Simulation summary

compound	symmetry	case	theory	remark	result
bare α-Al2O3(0001)	-	surface O atom (bonded to 3 Al, and to Al of the adsorbate; 0.2 Å below the adsorbate-free surface's top heavy atom; one of 3 alike) beside intact adsorbed AlMe3, coverage 0.73 per nm²	HSE06 ΔSCF on r²SCAN+rVV10 geometries	its lab check passed, but had no case like this; at best metastable, as a reacted form is lower	O 1s binding energy (referenced to the vacuum level of the adsorbate-free surface, calibrated to one measured line) 536.16 eV; O 1s binding energy shift relative to the substrate peak 0.92 eV
Pt(CH₂CHCH₂)₂–purge–SiH₄–purge sequence for thermal ALD of PtSi on the Si-terminated PtSi(011) substrate (lattice constants b < a < c)	-	doses: 10 Pa for 2 s then 100 Pa for 10 s, with 5 s purges	a mean-field microkinetic model on rev-vdW-DF2 (worse than guessing on published processes)	this model missed its lab check; growth from the precursor alone may be false; the model has no sink for the precursor's carbon, so any that stays limits growth; no sign that the precursor is stable; saturation is unsure, as dense layers rebuild the surface; rests on which adsorbates are assumed to crowd each other; the precursor may go on decomposing, so the real window may end far lower; the film may be impure; a dose's limit may be the assumed depth at some temperatures	highest temperature of the ALD window, scanned from 50 to 400 °C 150 °C
zinc-blende aluminium phosphide	F4̄3m	interstitial Cl atom (Clᵢ)	HSE06	-	distance between Cl and its nearest neighbor Al in the +1 charge state 2.17 Å
adsorbed B atom on the Mo(110) surface	-	B at its most stable site, 1.8 atoms/nm²	BEEF-vdW on rescaled rev-vdW-DF2 geometries	the same calculation in rev-vdW-DF2 missed its lab check on pure metals	energy change on dissociating gaseous BH₃ into one B adatom and 3/2 H₂(g) (negative if energy is released) -0.76 eV
reaction Ti(N(CH3)2)* + H* → Ti* + HN(CH3)2* on Si/Ti-terminated C54-TiSi2(131) (axes a < b < c)	-	-	rev-vdW-DF2	-	length of the breaking Ti-C bond in the transition state 2.67 Å; r(N···H) of the newly forming bond in the transition structure 1.45 Å; magnitude of the imaginary vibrational wavenumber at the saddle point, slab kept rigid 1097 cm-1; net adsorbate charge at the transition state from Bader analysis 0.47 e; zero-point energy correction to the forward activation energy -0.03 eV
the reaction CCCCC* → CCCC* + C* on Al/Sc-terminated Al3Sc(111)	-	-	harmonic transition-state theory on RPBE//rev-vdW-DF2	an adsorbed atom has sunk below the surface	log₁₀(k_−1/s⁻¹), reverse step, per site with θ = 1 for each reacting adsorbate, T = 300 °C 0.5
NH₂/H-terminated Si(100)-(2×1) (one of each per dimer, all NH₂ on the same side of the dimer row)	-	Cl atom (no bond to the surface; accepting 2 H bonds from N) of reacted Cl2 (split into Cl (on Si) and Cl (with no bond to the surface)), adsorbate coverage of 0.85 per nm²	HSE06 ΔSCF on r²SCAN+rVV10 geometries	not checked against measurements; other products may be lower	chemical shift ΔE_b of the chlorine 2p3/2 binding energy relative to chlorine bonded to chlorine in Cl₂ vapour -7.01 eV
COS(ads) on freestanding ML-MoS₂	-	molecularly adsorbed at 0.72 per nm²	HSE06-D3//r²SCAN+rVV10	not checked against measurements	adsorption energy E_ads (negative = exothermic) -0.33 eV
O at the CSL interface of Ru(0001) with two graphene layers	-	0.82 nm² per solute atom, 13:16 coincidence of surface unit cells, 13.9° in-plane rotation, strain in graphene of -1% and -1%	r²SCAN+rVV10	not checked against measurements; an idealized interface, with no sites tried inside the graphene	free-surface segregation energy from an interstitial site in bulk Ru (negative if bound) (solute on the graphene fracture surface) -0.08 eV
an antiparallel bilayer of HfS2 sliding from AbC AcB to AbC BaC stacking	-	at -4% biaxial strain, sites lettered from the bottom, anions in capitals	r²SCAN+rVV10	not checked against measurements	formation energy of a shear domain wall within the FK model 0.711 eV/nm; tensile domain-wall energy per unit length in the FK model 1.153 eV/nm; Frenkel–Kontorova width of a tensile-type domain wall 8.28 nm
ZnO in the P63mc structure containing 5.9×10²⁰ antimony impurities per cubic centimeter on 1.39% of the zinc lattice positions	-	periodic doping, neutral charge state, lattice vectors held at pristine r2SCAN values, 3m symmetry at the dopant, SOC off	TASK on r²SCAN geometries	not checked against measurements; another form is close in energy, and other methods may prefer it	calculated mean in-gap impurity-band position ⟨E_IB⟩ − E_VBM 0.66 eV; calculated in-gap impurity band minimum (energy above the VBM) 0.55 eV; calculated upper edge of the in-gap impurity band relative to the VBM 0.68 eV; fractional occupation of the impurity band in the band gap 100 %; dopant (Sb) contribution to the in-gap defect band 25 %; contribution from the neighbours of Sb to the impurity band in the band gap 54 %
gaseous AlMe2(dmp)	-	name: (3-dimethylaminopropyl)dimethylaluminium	r²SCAN-D4//ωB97X-D3(BJ)	not checked against measurements	vertical IE 8.06 eV; adiabatic IE 7.20 eV
gaseous AsF2⁻	-	singlet, anion of: arsenic difluoride	ωB97X-D3(BJ)	-	zero-point vibrational energy (ZPVE) 0.084 eV
Cu2Al3	P-3m1	-	r²SCAN + Boltzmann transport with electron-phonon scattering	this method missed its lab check	phonon-limited electrical resistivity along a at 295 K 6.12 μΩ·cm; c-axis phonon-limited resistivity at 295 K 7.54 μΩ·cm; resistivity due to phonon scattering at T = 295 K (1/σ_avg, with σ averaged over directions) 6.53 μΩ·cm; electron mean free path λ at 295 K, from the ρλ product and the phonon-limited resistivity 21.2 nm
MoO₂Cl₂ adsorbed on GaN(0001) with OH on 3/4 of the top Ga atoms and H₂O on the remaining 1/4	-	molecularly adsorbed at 0.95 per nm²	ωB97M-V//r²SCAN+rVV10	not checked against measurements; the slab has an unscreened polarization field; the surface is metastable, as it has a lower form; a bond of the surface opens	adsorption energy E_ads (negative = exothermic) -1.20 eV
3C-gallium(III) phosphide	-	substitutional Ru impurity at the Ga site (RuGa), μ_tot(q = +1) = 0 μB, μ_tot(q = 0) = 1 μB	HISS	-	generalised configuration coordinate offset ΔQ between the +1 and 0 charge states 2.06 amu^½ Å; maximum displacement of any atom between the q = +1 and q = 0 geometries 0.15 Å
(2×2)-O/Ru(0001) (0.25 ML, hcp hollow)	-	C atom (in C4H12N2Si; bonded to 3 H and N; C-N 1.46 Å; one of 2 alike) of reacted SiH2(NMe2)2 (split into C4H12N2Si (on O and Ru) and 2 × H (on Ru)), adsorbate coverage of 0.99 per nm²	r²SCAN on r²SCAN+rVV10 geometries	other products may be lower	net Bader charge of the carbon atom in the ground state 0.35 e; peak-to-peak variation of the initial-state carbon 1s shift among like atoms 0.18 eV
bixbyite In2O3	Ia-3	C on O's site next to N on O's site, in its lowest form at each charge	HSE06	not checked against measurements	minimum principal component of the elastic dipole tensor, charge state +3, Fermi level at the valence band maximum (positive for expansion) 12.9 eV; intermediate principal value of the elastic dipole tensor (positive = expansive) for charge state +3, Fermi level at the VBM 13.8 eV; highest elastic dipole principal value for the defect with charge +3, Fermi level at the top of the valence band (expansion positive) 16.5 eV
amorphous Si₃N₄ slab bearing 4.3 NH₂ and 4.3 NH per square nanometer of surface	-	etch step (*N)2(*NH)Si(NH2) + HF(g) → (*N)2SiF(NH2)···*NH2 (HF adding across the Si-N back bond (to *NH), with a neighbouring group of the surface as the proton's relay), at the Si that starts bonded to N at 1.71, N at 1.71, N at 1.81 and N at 1.85 Å, 1.16 nm² cell	RPBE//r²SCAN+rVV10	r2SCAN+rVV10 missed its lab check on barriers; a higher saddle may lie on the way; its edge-sharing tetrahedra may be unusually reactive; one patch of a glass that a learned potential made; one site of one small amorphous model; the saddle covers only a later part of the step; the surface is metastable, as it has a lower form	energy barrier measured from the path's initial state 1.60 eV; transition-state energy relative to the separated reactants 1.06 eV
Cl–H bond cleavage in adsorbed HCl, leaving Cl* and H*, on CoAl(110) with mixed Al/Co termination	-	-	optB88-vdW//rev-vdW-DF2	the same calculation in rev-vdW-DF2 missed its lab check; the saddle is mainly another motion than the bond's breaking	forward activation barrier from the adsorbed reactant 0.06 eV; E_TS relative to the gas-phase reactant -0.23 eV
IGZO	R3m	modeled as an ordered crystal, orientational average	HSE06 (partly with r²SCAN force constants) + Boltzmann transport (3- and 4-phonon scattering)	not checked against measurements; the real, disordered material conducts heat much less well	κ_ph at 300 K for monoisotopic material 25.9 W/(m·K)
amorphous In-Ga-O with In:Ga = 1:2	-	In atom (bonded to 6 O at 2.13 to 2.28 Å), quenched sample no. 1, free of defects	r²SCAN with semicore states	such values missed their lab check, which had only other elements; a learned potential made the glass	indium-115 quadrupolar coupling C_Q 95 MHz
zinc-blende BP	F-43m	Ta on B's site, neutral, 2 unpaired electrons, 1e20 defects/cm³	PBEsol (partly with r²SCAN force constants) + T-matrix and Boltzmann transport	the same calculation in r2SCAN missed its lab check; leaves out scattering by the defect's spin or reorientation; from a small supercell, whose images affect the defect strongly	relative decrease in lattice thermal conductivity κ_L at 300 K 79 %; additional thermal resistivity at 300 K 7.7 m K/kW
dissociative electron ionisation of an isolated SiHFClI molecule into SiHFI⁺, atomic chlorine and 2 outgoing electrons	-	-	CCSD(T)//ωB97X-D3(BJ)	not checked against measurements	0 K thermochemical threshold energy 12.43 eV
gas-phase reaction B(OH)2 → B(OH) + OH	-	-	a collision-limit estimate on r²SCAN-D4//PBE0-D3(BJ)	not checked against measurements	log10 k_∞ (s⁻¹), upper bound, 200 °C -30.6; log10 k_∞ (s⁻¹), upper bound, 300 °C -22.1; log10 k_∞ (s⁻¹), upper bound, 400 °C -16.2
carborundum	F4̄3m	Si-site Al at the (111) ISF, net charge -1 e	PBEsol on rescaled r²SCAN geometries (VASP)	not checked against measurements; uncertain by about 0.01 eV from the potential step across the fault	dopant segregation energy at the site closest to the fault plane, taken from the side of the polar fault with the lower dopant energy, negative values meaning segregation is favored 0.043 eV; dopant segregation energy at the most favorable site near the fault, taken from the side of the polar fault with the lower dopant energy, negative values meaning segregation is favored -0.030 eV
dissociative electron attachment to gas-phase RuO₂H yielding Ru(O)H⁻ + O	-	-	r²SCAN-D4//ωB97X-D3(BJ)	not checked against measurements; a ground state's spin is unsure	0 K thermochemical threshold energy 4.08 eV
gas-phase reaction LaCp2(SiMe3) → LaCp2 + SiMe3	-	-	PBE0-D3(BJ)	not checked against measurements	bond dissociation enthalpy (BDE) at 298 K 218.5 kJ/mol; reaction entropy at a temperature of 298 K and a pressure of 1 bar 166 J/(mol K)
amorphous In-Ga-Zn-O (In:Ga:Zn = 2:1:2)	-	In atom (bonded to 4 O and 1 H; to 5 O without the defect; 1.95 Å from the defect) at an O vacancy holding one H (charge +1; as H on metal; the missing O was bonded to 3 In and 1 Zn; nearest metals Zn at 1.8 Å, In at 2.2 Å, In at 2.4 Å, In at 2.6 Å and In at 3.2 Å)	LAK on r²SCAN geometries	such values missed their lab check, which had only other elements; a learned potential made the glass	indium-115 quadrupolar coupling C_Q 263 MHz
gaseous MeOH⁺	-	doublet, cation of: methanol	ωB97X-D3(BJ)	-	zero-point vibrational energy (ZPVE) 1.291 eV; minimum harmonic frequency ω_min 292 cm-1; ω_max (harmonic) 3592 cm-1
surface reaction CHCC(a) → CH(a) + C2(a) over Ni-terminated Ni₂Si(100) (δ phase, axes b < a < c)	-	-	harmonic transition-state theory on r²SCAN+rVV10//rev-vdW-DF2	the same calculation in rev-vdW-DF2 missed its lab check on barriers	log10(k_1/s⁻¹), forward step, T = 200 °C -2.5; log10(k_1/s⁻¹), forward step, T = 300 °C 0.2; log10(k_1/s⁻¹), forward step, T = 400 °C 2.1; log₁₀(k_−1/s⁻¹), reverse step, per site with θ = 1 for each reacting adsorbate, T = 300 °C 4.1
germanium–molybdenum neutral-atom pair in isolation	-	lowest electronic state found, unrestricted calculation	scalar-relativistic r²SCAN	-	mean-square total spin ⟨S²⟩ at a distance of 0.3 Å 2.00; mean-square total spin ⟨S²⟩ at a distance of 0.35 Å 2.01; mean-square total spin ⟨S²⟩ at a distance of 0.4 Å 2.01; mean-square total spin ⟨S²⟩ at a distance of 0.45 Å 2.01; mean-square total spin ⟨S²⟩ at a distance of 0.5 Å 0.00; mean-square total spin ⟨S²⟩ at a distance of 0.6 Å 0.00